Calculated properties

## Sr2Pd4P3(100) surface in I-4m2, 8.4 Å thin film
HSE06 results
calculated bandgap energy: 0.00 eV

## Ga6PAs5 in Cm
GLLB-SC results
calculated bandgap energy: 1.28 eV